Relaxed structures from a DFT study of the aqueous cleavage of the Si-Ge bond of Si(OH)-Ge at a corner of a ten-atom cage cut from silicon and capped with H, as on a (111) face, with Si elsewhere (a cluster model of SiGe) by HF2⁻; 3 further explicit waters

They can include metastable forms and fragments. Learned potentials proposed many of the starting structures.

The reactants' complex (2 F, 1 Ge, 23 H, 4 O and 9 Si atoms, charge -1, singlet), relaxed in B3LYP-D4 in a continuum of water:
39
pbc="F F F"
O -0.791 2.424 0.579
Si -0.477 0.791 0.718
Si -0.223 0.304 3
Si 0.201 -1.987 3.307
Si -1.585 -3.232 2.433
Si -1.808 -2.791 0.139
Si 0.174 -3.394 -0.965
Si 1.976 -2.174 -0.092
Si 2.174 -2.617 2.203
Ge 1.562 0.169 -0.394
Si -2.234 -0.502 -0.166
F 0.729 4.663 -2.395
F 1.362 3.055 -3.908
O 1.461 4.156 0.184
O -1.551 3.319 -1.786
O -0.749 1.357 -3.601
H -1.121 2.752 -0.314
H 0.902 1.103 3.564
H -1.46 0.679 3.743
H 0.337 -2.265 4.767
H -2.847 -2.874 3.14
H -1.338 -4.685 2.648
H -2.946 -3.582 -0.413
H 0.037 -3.122 -2.424
H 0.412 -4.855 -0.795
H 3.234 -2.565 -0.791
H 2.421 -4.069 2.428
H 3.331 -1.866 2.766
H 2.752 0.968 0.188
H 1.494 0.482 -1.905
H -2.4 -0.218 -1.618
H -3.513 -0.144 0.511
H 1.085 3.824 -3.199
H 1.246 4.368 -0.751
H 0.733 3.563 0.456
H -1.407 2.568 -2.409
H -0.797 3.92 -1.989
H -0.444 0.597 -3.083
H 0.066 1.879 -3.776

The products' complex (2 F, 1 Ge, 23 H, 4 O and 9 Si atoms, charge -1, singlet), relaxed in B3LYP-D4 in a continuum of water:
39
pbc="F F F"
O -0.976 -2.47 -1.638
Si 0.425 -1.659 -1.481
Si 0.271 0.567 -2.266
Si 2.068 1.91 -1.544
Si 3.812 0.596 -0.684
Si 3.075 -0.583 1.207
Si 2.289 0.914 2.836
Si 0.569 2.278 2.01
Si 1.338 3.41 0.105
Ge -1.386 0.994 1.505
Si 1.396 -2.127 0.622
F 1.524 -2.315 -2.527
F -2.737 -1.586 -3.019
O -3.855 0.065 -1.386
O -2.451 -3.484 0.513
O -4.279 -1.387 0.89
H -1.744 -2.094 -2.27
H 0.298 0.499 -3.755
H -1.014 1.198 -1.864
H 2.577 2.695 -2.707
H 4.959 1.471 -0.313
H 4.286 -0.363 -1.721
H 4.225 -1.337 1.788
H 3.416 1.782 3.282
H 1.812 0.147 4.02
H 0.199 3.28 3.052
H 0.253 4.267 -0.449
H 2.467 4.302 0.495
H -1.996 0.385 2.785
H -1.046 -0.163 0.55
H 0.365 -2.188 1.69
H 2.016 -3.478 0.51
H -3.417 -0.555 -2.04
H -3.179 0.73 -1.182
H -2.453 1.871 0.817
H -1.9 -3.156 -0.229
H -3.092 -2.755 0.677
H -4.124 -0.825 0.086
H -3.991 -0.839 1.636

An intermediate (2 F, 1 Ge, 23 H, 4 O and 9 Si atoms, charge -1, singlet), relaxed in B3LYP-D4 in a continuum of water:
39
pbc="F F F"
O -1.691 0.103 -1.998
Si -0.294 -0.319 -1.116
Si 0.287 -2.596 -0.987
Si 1.515 -3.147 0.942
Si 3.136 -1.505 1.358
Si 2.106 0.535 1.883
Si 0.655 0.237 3.701
Si -1.015 -1.271 3.052
Si 0.074 -3.326 2.784
Ge -1.893 -0.574 0.913
Si 0.901 1.356 0.035
F 0.727 -0.085 -2.578
F -1.678 1.059 -4.748
O -2.767 2.519 -1.269
O 0.306 2.174 -3.981
O -0.73 4.008 -2.315
H -1.573 0.258 -2.954
H 1.077 -3.075 -2.162
H -0.96 -3.419 -0.968
H 2.201 -4.455 0.714
H 4.016 -1.934 2.484
H 4.008 -1.34 0.159
H 3.164 1.527 2.245
H 1.413 -0.252 4.89
H 0.069 1.558 4.069
H -2.028 -1.387 4.147
H 0.844 -3.711 4.002
H -0.905 -4.422 2.521
H -3.076 -1.576 0.67
H -2.665 0.747 1.27
H 1.871 2.1 -0.826
H -0.046 2.382 0.564
H 0.659 1.441 -3.429
H -2.44 1.616 -1.506
H -2.825 2.502 -0.301
H -0.006 2.871 -3.336
H -0.833 1.579 -4.466
H -1.465 3.521 -1.86
H -0.14 4.303 -1.605

An intermediate (2 F, 1 Ge, 23 H, 4 O and 9 Si atoms, charge -1, singlet), relaxed in B3LYP-D4 in a continuum of water:
39
pbc="F F F"
O 0.57 -1.215 -2.427
Si 0.368 0.349 -1.899
Si -1.832 0.877 -1.277
Si -1.978 2.58 0.342
Si -0.096 3.965 0.165
Si 1.82 2.788 0.826
Si 1.529 1.984 3.014
Si -0.267 0.483 3.024
Si -2.153 1.785 2.545
Ge 0.031 -0.926 1.066
Si 2.266 1.084 -0.736
F 0.511 1.211 -3.331
F 1.164 -4.832 -0.544
O 2.344 -2.932 -1.436
O -1.463 -4.013 -0.377
O -1.531 -2.769 -2.793
H -0.247 -1.774 -2.595
H -2.541 1.403 -2.489
H -2.597 -0.327 -0.857
H -3.19 3.392 0.01
H -0.271 5.169 1.028
H 0.057 4.447 -1.239
H 2.983 3.727 0.792
H 2.795 1.314 3.435
H 1.349 3.156 3.922
H -0.415 -0.062 4.415
H -2.331 2.962 3.447
H -3.405 0.978 2.653
H -1.213 -1.895 1.339
H 1.149 -1.906 1.633
H 3.215 1.678 -1.733
H 3 -0.04 -0.098
H 1.701 -2.27 -1.819
H 1.671 -4.029 -0.936
H 2.927 -3.192 -2.167
H -1.424 -3.282 0.271
H -0.548 -4.366 -0.389
H -2.36 -2.273 -2.875
H -1.587 -3.228 -1.913
